rhombohedral ordered KCl0.5Br0.5 (R-3m)
functional: LDA
lowest optical phonon at the zone centre (negative if imaginary): 97.99 cm⁻¹

rhombohedral K2ReCl3Br3 (R3m), +3% shear strain between [0001] and [1-100]
functional: HSE06@PBE
computed band gap: 2.60 eV

rhombohedral TiHfCN (R3m)
functional: SevenNet-l3i5 (machine-learned potential)
formation energy: -1.39 eV/atom

monoclinic MnNiP2S6 (C2)
functional: rev-vdW-DF2
volume: 19.0 Å³/atom

orthorhombic WRuO4 (Cmmm), +2.4% biaxial strain in the (001) plane, other dimensions held
functional: PBE
mean distance to the nearest neighbour: 2.007 Å
shortest distance from Ru to its first shell of neighbours: 2.076 Å
longest distance from Ru to its first shell of neighbours: 2.087 Å

hexagonal AgMnO2 (P6_3/mmc)
functional: LDA+U
magnetic moment: 1.00 μB/atom

trigonal AgScO2 (P3m1)
functional: PBEsol
remark: doubtful
hole mass (harmonic mean over directions): 2.688 m_e

orthorhombic Ca6As2Cl3Br3 (Pmmm), -1.5% biaxial strain in the (001) plane
functional: PET-OMat-S+D3(BJ) (machine-learned potential)
energy relative to the unstrained cell: 4.299 meV/atom
mean in-plane stress, positive in tension: -1.714 GPa

Co4GeSi3 (R3), -2.25% biaxial strain in the (0001) plane
functional: PET-OMAD-S (machine-learned potential)
energy relative to the unstrained cell: 14.02 meV/atom
mean in-plane stress, positive in tension: -9.566 GPa

rhombohedral Cd2SnSiO6 (R3), -3.6% biaxial strain in the (10-10) plane
functional: PBEsol
lattice constant c: 14.27 Å
density: 6.933 g/cm³
mean distance to the nearest neighbour: 1.897 Å
shortest distance from O to its first shell of neighbours: 1.764 Å
longest distance from O to its first shell of neighbours: 2.180 Å
strain normal to the (10-10) plane: 3.199 %

trigonal Al3AsSb2 (P3m1)
functional: BLYP+D3
electron effective mass: 0.21 m_e

orthorhombic ZnSnPBi (I2_12_12_1)
functional: MACE-MPA-0+D3(BJ) (machine-learned potential)
remark: doubtful: it relaxed to a cell whose proportions differ from the given one's by over 8%; without LO-TO splitting
highest zone-center phonon: 323 cm-1

orthorhombic Hf3SnO8 (Immm)
functional: PBEsol
computed smallest direct gap: 2.657 eV

aktashite (Cu6Hg3As4S12), +1.5% uniaxial strain along [0001]
functional: r²SCAN0
computed smallest direct gap: 2.137 eV

wurtzite InN (P6_3mc), +0.8% uniaxial strain along [0001]
functional: GFN1-xTB (tight binding)
energy relative to the unstrained cell: 0.339 meV/atom
uniaxial stress, positive in tension: 0.785 GPa

rhombohedral Zr2Rh4AlSb (R-3m)
functional: PBE
density of states within about 0.2 eV of the Fermi level: 0.417 states/eV per atom

L10 FePt (P4/mmm), -1.6% biaxial strain in the (001) plane
functional: PBE
remark: without LO-TO splitting
highest zone-center phonon: 230 cm-1

tetragonal Ba2BiTaO6 (P4/mmm)
functional: WC
density of states within about 0.2 eV of the Fermi level: 0.094 states/eV per atom

Hf2Ni2Sn (P4/mbm), -0.5% uniaxial strain along [001]
functional: PBE
density of states within about 0.2 eV of the Fermi level: 0.441 states/eV per atom
energy relative to the unstrained cell: 0.168 meV/atom
uniaxial stress, positive in tension: -0.591 GPa

orthorhombic MnNiF4 (Cmmm), +2.25% biaxial strain in the (100) plane
functional: HSE06
largest spin moment on one atom: 4.624 μB

monoclinic LiNbO3 (C2/m)
functional: r2SCAN
computed band gap: 3.99 eV
observed: LiNbO3 (R3c): optical gap 3.78 eV

TaNb5As6 (P-6m2)
functional: PET-OMAD-S (machine-learned potential)
bulk modulus: 155 GPa

hexagonal Hf3Si3N8 (P-6)
functional: MS2
computed smallest direct gap: 2.556 eV

monoclinic MgZrTa2O8 (Cm), +3% biaxial strain in the (001) plane
functional: PBE
mean in-plane stress, positive in tension: 8.208 GPa